## zincblende GaP (#216), Pt substitutional on Ga, 1 in every 27 substituted
LDA results
calculated energy of the lowest unoccupied state relative to the highest occupied state: 0.000 eV

## Mo₃VSeTe₇ (#156)
r2SCAN results
calculated energy of the lowest unoccupied state relative to the highest occupied state: 0.062 eV

## trirutile Ta₂VO₆, C substitutional on O (site 1 of 2), 1 in every 24 substituted
OFR2 results
remark: not the ground state
calculated energy of the lowest unoccupied state relative to the highest occupied state: 0.000 eV

## cadmium mercury selenide Cd₃Hg₂Se₅ (#8), In substitutional on Cd (site 2 of 2), 1 in every 9 substituted
PBEsol results
calculated energy of the lowest unoccupied state relative to the highest occupied state: 0.000 eV

## Cd2HgS2Te (Imm2)
PBEsol+D3(BJ) results
calculated energy of the lowest unoccupied state relative to the highest occupied state: 0.133 eV

## Cu₂CdSnS₃Se (#8), neutral Sn antisite on the S site (site 1 of 2), supercell size: 32 atoms
r2SCAN+rVV10 results
calculated energy of the lowest unoccupied state relative to the highest occupied state: 0.000 eV

## TiGe₃O₈ (#10), neutral Ti monovacancy, supercell size: 48 atoms
DD-RSH-CAM results
calculated energy of the lowest unoccupied state relative to the highest occupied state: 1.930 eV
net spin magnetization integrated over the cell: 4 Bohr magnetons
largest local magnetic moment (spin contribution): 0.856 Bohr magnetons

## potassium tantalum oxide KTaO₃ (#221), P substitutional on O, 1 in every 24 substituted
HISS results
calculated energy of the lowest unoccupied state relative to the highest occupied state: 1.526 eV
net spin magnetization integrated over the cell: 1 Bohr magnetons
largest local magnetic moment (spin contribution): 0.507 Bohr magnetons